When an O interstitial (O$_\text{i}$) in BaTi$_{5}$O$_{11}$ (P2$_{1}$/c) is calculated with r2SCAN with HSE06 band edges (remark: further charges may be stable), the number of unpaired spins in charge state +2 is 2.